DFT results

## orthorhombic TiZrN2 (space group Pmmn), (0 0 1) facet, 12.4 Å thick film
PBE results
vacuum work function: 2.32 eV

## TaSnS3Se (space group Pm), sheet, 1 layer
rev-vdW-DF2 results
remark: doubtful
vacuum work function: 5.54 eV

## tetragonal NbTaSe8 (space group P422), (1 0 0) facet, 5.9 Å thick film
PBE results
vacuum work function: 4.44 eV

## HfZrSi2 (space group P21/m), (010) surface, 5.7 Å film
PBE results
vacuum work function: 3.76 eV

## half-Heusler ScNiSb (space group F-43m), (110) surface, 10.7 Å film
PBEsol results
vacuum work function: 3.93 eV

## In2AsBi, Se substituting for As in a sheet, 25% Se
PBEsol results
remark: doubtful
vacuum work function: 4.08 eV

## orthorhombic WTiGe2Si2 (space group F222), (1 1 0) facet, 8.2 Å thick film
PBE results
vacuum work function: 4.24 eV

## CsCl-type PdLi (space group Pm-3m), (1 1 0) facet, 10.4 Å thick film
PBEsol results
vacuum work function: 3.99 eV

## ScS, (110) film, about 9 Å thick
LDA results
vacuum work function: 3.29 eV

## orthorhombic Hg2K (space group Imma), (1 0 0) facet, 5.1 Å thick film
r2SCAN results
remark: doubtful
vacuum work function: 2.79 eV

## rhombohedral strontium subnitride (Sr2N) (space group R-3m), (11-20) facet, 9.5 Å thick film
PBE results
vacuum work function: 2.23 eV

## NbMo2 (space group Fmmm), (010) surface, 11.3 Å film
r2SCAN results
vacuum work function: 4.53 eV

## tetragonal niobium phosphide (NbP) (space group I4_1md), (1 1 0) facet, 7.1 Å thick film
PBE results
vacuum work function: 3.95 eV

## TaGaAs (space group C2), (001) surface, 11.3 Å film
PBEsol results
vacuum work function: 4.18 eV

## Au2Cu5 (space group C2/m), (100) surface, 4.4 Å film
PBEsol results
vacuum work function: 4.96 eV

## oP10-iron tetraboride, (0 1 0) facet, 5.3 Å thick film
LDA results
vacuum work function: 6.12 eV

## orthorhombic PtPd5Ge3 (space group Amm2), (0 1 0) facet, 5.8 Å thick film
PBEsol results
vacuum work function: 4.71 eV

## orthorhombic Si3C (space group Pmn2_1), (1 0 0) facet, 5.0 Å thick film
PBEsol results
vacuum work function: 4.55 eV

## B19 TiPt (space group Pmma), (100) surface, 11.6 Å film
PBEsol results
vacuum work function: 4.35 eV

## aluminum (Al), (111)-cut slab, thickness ≈ 12 Å, Sb substituted for the outermost Al
PBE results
vacuum work function: 4.10 eV

## HfTiN2 (space group P4/mmm), (110) surface, 8.8 Å film
PBE results
vacuum work function: 2.33 eV

## Al2NiRu, (110)-cut slab, thickness ≈ 10 Å, Si substituted for the outermost Al
PBEsol results
vacuum work function: 4.98 eV

## monoclinic ZrHfS2Te2 (space group Pm), nanosheet, 2-layer slab
LDA results
vacuum work function: 4.99 eV

## rhombohedral InTl (space group R-3m), (11-20) facet, 7.0 Å thick film
revPBE results
vacuum work function: 3.28 eV

## CoPd (space group Fd-3m), (001) surface, 3.8 Å film
PBE results
vacuum work function: 4.80 eV

## Ag3Sb (space group Pmmn), (100) surface, 9.8 Å film
PBEsol+D3 results
vacuum work function: 4.48 eV

## orthorhombic CoMnB2 (space group Pmn2_1), (1 0 0) facet, 9.1 Å thick film
PBE results
vacuum work function: 4.96 eV

## NbTa2Si6, (001)-cut slab, t_film ≈ 13 Å, surface ∥ parent {0001}_hex, Mo replacing the outermost Ta
WC results
vacuum work function: 4.46 eV

## tetragonal Fe2CsSiAs (space group I4mm), (1 0 0) facet, 7.3 Å thick film
PBE results
vacuum work function: 2.74 eV

## orthorhombic PdPtSi2 (space group Pmn2_1), (1 0 0) facet, 7.1 Å thick film
PBEsol results
vacuum work function: 4.88 eV

## Fe2AsI, nanosheet
HSE03 results
remark: doubtful: this k-mesh is coarse for a metal
vacuum work function: 5.33 eV

## hexagonal Zn3Li (space group P6_3/mmc), (0001) facet, 8.7 Å thick film
LDA results
vacuum work function: 4.23 eV